DFT results

Crystal; System; Method; Remark; Result
dissociation of adsorbed SiH₂N(CH₃)₂ into adsorbed SiHN(CH₃)₂ and H on Mo(321); -; harmonic transition-state theory on r²SCAN+rVV10//rev-vdW-DF2; the same calculation in rev-vdW-DF2 missed its lab check on barriers; "log10 of the forward rate constant in s⁻¹ (200 °C) 12.6; log10 of the forward rate constant in s⁻¹ (300 °C) 12.7; log10 of the forward rate constant in s⁻¹ (400 °C) 12.8; log10 of the backward rate constant in s⁻¹ (300 °C, per site at unit coverages) 6.7"
reaction Ru(dmpd)* + O* → Ru(CH3C(CH)CHC(CH2)CH3)* + OH* on Ru(10-15); dmpd: 2,4-dimethylpentadienyl; harmonic transition-state theory on RPBE//rev-vdW-DF2; -; "log10 of the forward rate constant in s⁻¹ (200 °C, per site at unit coverages) -6.0; log10 of the forward rate constant in s⁻¹ (300 °C, per site at unit coverages) -2.7; log10 of the forward rate constant in s⁻¹ (400 °C, per site at unit coverages) -0.3; log10 of the backward rate constant in s⁻¹ (300 °C, per site at unit coverages) -3.4"
C6* chain cleavage to CCCCC* and C* on Rh(211); chain-C6: a chain of bare carbon atoms; harmonic transition-state theory on optB88-vdW//rev-vdW-DF2; the same calculation in rev-vdW-DF2 missed its lab check on barriers; "log10 of the forward rate constant in s⁻¹ (200 °C) 1.5; log10 of the forward rate constant in s⁻¹ (300 °C) 3.6; log10 of the forward rate constant in s⁻¹ (400 °C) 5.0; log10 of the backward rate constant in s⁻¹ (300 °C, per site at unit coverages) 1.4"
reaction Ir(acac)3* + O* → Ir(acac)2* + CH3C(O)2CHC(CH3)O* on Ir(111) precovered with 5.0 O per nm²; 1.61 nm² cell, acac: acetylacetonate; harmonic transition-state theory on RPBE//rev-vdW-DF2; "the barrier may be too low, as DFT didn't follow the whole path; the path may rise further; only an estimate, as no saddle converged; may be too fast, as any rise to the separated fragments isn't counted"; "log10 of the forward rate constant in s⁻¹ (200 °C, per site at unit coverages) -15.5; log10 of the forward rate constant in s⁻¹ (300 °C, per site at unit coverages) -10.5; log10 of the forward rate constant in s⁻¹ (400 °C, per site at unit coverages) -7.0"